DFT results

| Compound | Symmetry | Case | Theory | Remark | Computed band gap [eV] |
|---|---|---|---|---|---|
| monoclinic AgBrCl | P2₁/m, #11 | under uniaxial strain of +1% in the [010] direction | GFN1-xTB (tight binding) | doubtful: it relaxed to a cell whose proportions differ from the given one's by over 8% | 0.0 |